First-principles data

r²SCAN gives YTiS3 [Pnma, No. 62] a V_zz(Y) of -6.11 ×10²¹ V/m², an Y-site field-gradient asymmetry parameter of 0.38, a V_zz(Ti) of 3.86 ×10²¹ V/m², a Ti-site field-gradient asymmetry parameter of 0.80, a magnitude of the Ti quadrupole coupling constant of 23.1 MHz and a highest pure quadrupole resonance frequency of titanium of 4.60 MHz.